When hexagonal Ni3Ge (space group P63/mmc, hexagonal) (+1.2% uniaxial strain along [1-100]) is calculated with r2SCAN (remark: without LO-TO splitting), the maximum zone-center phonon frequency (no LO-TO splitting) is 303 cm⁻¹.

We ran HSE06 on anti-NiAs-type NbN (+1% biaxial strain in the (11-20) plane, other dimensions held) (remark: without LO-TO splitting) and found that its maximum zone-center phonon frequency (no LO-TO splitting) is 671 cm⁻¹.

When cubic MgPd2As (space group Fm-3m, cubic) is calculated with LDA (remark: without LO-TO splitting), the maximum zone-center phonon frequency (no LO-TO splitting) is 265 cm⁻¹.

We ran PET-MAD-S 1.6+D3(BJ) (machine-learned potential) on CdHgSe2 (space group Cm) (remark: without LO-TO splitting) and found that its maximum zone-center phonon frequency (no LO-TO splitting) is 187 cm⁻¹.

We ran HSE06+D3(BJ) on orthorhombic BiN2F5 (space group Immm, orthorhombic) (on the lattice of SbN2F5) (remark: without LO-TO splitting) and found that its maximum zone-center phonon frequency (no LO-TO splitting) is 2481 cm⁻¹.

When monoclinic ordered Nb0.4Ta0.6 (space group C2/m, monoclinic) is calculated with PET-OMat-S (machine-learned potential) (remark: without LO-TO splitting), the maximum zone-center phonon frequency (no LO-TO splitting) is 180 cm⁻¹.

We ran r2SCAN on tetragonal ordered W0.5Mo0.5Ru (space group P4/mmm, tetragonal) (remark: without LO-TO splitting) and found that its maximum zone-center phonon frequency (no LO-TO splitting) is 216 cm⁻¹.

When La2CoCuC (space group P4/mmm) is calculated with HSE06 (remark: without LO-TO splitting), the maximum zone-center phonon frequency (no LO-TO splitting) is 726 cm⁻¹.